DFT results

Crystal & Case & Functional & Remark & Result \\
\hline
low-density amorphous structure of InGaZnO₄ at 5.53 grams per cubic centimetre & Ga atom (bonded to 4 O; 2.87 Å from the defect) at interstitial H (charge +1; as a hydroxyl; nearest metals Zn at 2.5 Å, In at 2.6 Å, In at 2.6 Å, In at 2.7 Å and Ga at 2.9 Å) & r2SCAN & such values missed their lab check; a learned potential made the glass & nuclear quadrupole coupling constant C_Q of ⁷¹Ga 15.2 MHz; quadrupolar asymmetry 0.65 \\
amorphous In-Ga-Zn oxide (In:Ga:Zn = 2:2:1) & Ga atom (bonded to 4 O at 1.82 to 1.91 Å), defect-free, quenched sample 8 & r2SCAN with semicore states & such values missed their lab check; a learned potential made the glass & nuclear quadrupole coupling constant C_Q of ⁷¹Ga -20.4 MHz \\
amorphous form of Ga₂O₃ & Ga atom (bonded to 4 O at 1.83 to 1.87 Å) (the 2nd highest in coupling of 3 such), melt-quench model no. 4, without defects & r2SCAN & such values missed their lab check; a learned potential made the glass & nuclear quadrupole coupling constant C_Q of ⁷¹Ga 13.4 MHz; quadrupolar asymmetry 0.88 \\
amorphous InGaZnO_x (In/Ga/Zn molar ratio 1/3/2) & Ga atom (bonded to 4 O; 3.88 Å from the defect) at an O vacancy (charge +2; the missing O was bonded to 1 In, 1 Ga and 2 Zn; nearest metals In at 2.4 Å, Zn at 2.5 Å, Zn at 2.8 Å, Ga at 3.0 Å and Ga at 3.3 Å) & HSE06 on r2SCAN geometries & such values missed their lab check; a learned potential made the glass & nuclear quadrupole coupling constant C_Q of ⁷¹Ga 20.2 MHz \\
amorphous In-Ga-Zn oxide (In:Ga:Zn = 1:1:4) & Ga atom (bonded to 4 O at 1.82 to 1.90 Å), defect-free, quenched sample 1 & r2SCAN & such values missed their lab check; a learned potential made the glass & nuclear quadrupole coupling constant C_Q of ⁷¹Ga 7.4 MHz; quadrupolar asymmetry 0.49 \\